Ni₂CrSe₄ [Imma]
functional: DFT (r2SCAN)
bulk modulus: 73 GPa

CrPd₄Pt₃ [Immm]
functional: DFT (r2SCAN)
bulk modulus: 208 GPa

Mg₃BiSb [P2₁/m]
functional: r2SCAN+rVV10
bulk modulus: 28 GPa

PdCu₃Zn₄ [I4/mmm]
functional: DFT (r2SCAN)
bulk modulus: 140 GPa

Y₄Ag₃Au [P4/mmm]
functional: DFT (r2SCAN)
bulk modulus: 78 GPa

Sc₆Bi₅Te [C2/m]
functional: r2SCAN+rVV10
bulk modulus: 67 GPa

PaPt₃ [P6₃/mmc]
functional: DFT (r2SCAN)
bulk modulus: 219 GPa

ScMnRu2 [P4/mmm]
functional: DFT (r2SCAN)
bulk modulus: 168 GPa

MnSiO3 [Pbcn]
functional: r2SCAN+U
bulk modulus: 94 GPa
observed: MnSiO3 (clinopyroxene P21/c): bulk modulus 102 GPa

CsCr₅Se₈ [C2/m]
functional: DFT (r2SCAN)
bulk modulus: 52 GPa

V₃Mn₅ [Cmmm]
functional: DFT (r2SCAN)
bulk modulus: 93 GPa

TaMnIrZn [I-4m2]
functional: DFT (r2SCAN)
bulk modulus: 194 GPa

Tl4V2O7 [P-3m1]
functional: DFT (r2SCAN)
bulk modulus: 37 GPa

BaCoGe2 [Cmcm]
functional: DFT (r2SCAN)
bulk modulus: 57 GPa

Ti₅FeSb₂ [I4/mcm]
functional: DFT (r2SCAN)
bulk modulus: 123 GPa

V6MoGe2 [C2/m]
functional: DFT (r2SCAN)
bulk modulus: 201 GPa